Q: What does DFT (PBEsol) give for a (111) surface slab of Ni3Fe (about 8 Å thick, with Pt for the outermost Ni)?
A: The density of states within about 0.2 eV of the Fermi level is 0.737 states/eV per atom, the spin polarisation near the Fermi level is -56.54 % and the largest spin moment on one atom is 2.929 μB.

Task: estimate the DFT (PBEsol) result for the (11-20) MgZr surface (space group R-3m) (10.6 Å film).
Answer: density of states within about 0.2 eV of the Fermi level 0.979 states/eV per atom

Task: estimate the DFT (PBEsol) result for the (110) niobium monoxide surface (space group Pm-3m) (10.9 Å film).
Answer: density of states within about 0.2 eV of the Fermi level 0.571 states/eV per atom

Q: What does DFT (PBEsol) give for the (111) tungsten surface (space group Pm-3n) (5.5 Å film)?
A: The density of states within about 0.2 eV of the Fermi level is 1.063 states/eV per atom.

Task: estimate the DFT (PBE) result for a (001) film of LuS (about 11 Å thick).
Answer: density of states within about 0.2 eV of the Fermi level 0.495 states/eV per atom

Task: estimate the DFT (PBE) result for the (111) L12 Ag3In surface (7.3 Å film) (remark: doubtful).
Answer: density of states within about 0.2 eV of the Fermi level 0.544 states/eV per atom

Task: estimate the DFT (PBEsol) result for the (110) W6C5 surface (space group C2/m) (4.4 Å film).
Answer: density of states within about 0.2 eV of the Fermi level 0.547 states/eV per atom

Task: estimate the DFT (PBE) result for ordered Ta0.5Nb0.5Ru (space group P4/mmm).
Answer: density of states within about 0.2 eV of the Fermi level 0.881 states/eV per atom, mean Fermi velocity 3.970 10⁵ m/s, shear modulus (Hill average) 83.68 GPa, Young's modulus (Hill average) 224.4 GPa, elastic constant C11 395.9 GPa and elastic constant C12 141.7 GPa

Task: estimate the DFT (PBE) result for the (11-20) delta′-niobium nitride surface (space group P63/mmc) (8.9 Å film).
Answer: density of states within about 0.2 eV of the Fermi level 0.402 states/eV per atom

Task: estimate the r2SCAN+D3(BJ) result for the (001) C54 titanium disilicide surface (10.6 Å film).
Answer: density of states within about 0.2 eV of the Fermi level 0.530 states/eV per atom

Q: What does DFT (PBE) give for CsCl-type ScAg?
A: The density of states within about 0.2 eV of the Fermi level is 0.860 states/eV per atom and the mean Fermi velocity is 4.311 10⁵ m/s.

Task: estimate the DFT (PBEsol) result for the (100) Ta2WMo2 surface (space group C2/m) (19.4 Å film).
Answer: density of states within about 0.2 eV of the Fermi level 0.596 states/eV per atom